{"compound": "tetragonal Ag1 Br6 Cs2 Cu1", "space_group": "I4/mmm", "system": "ε_biax = +2% in the (001) plane", "method": "GGA-PBEsol", "cell volume per atom [Å3/atom]": 31.2}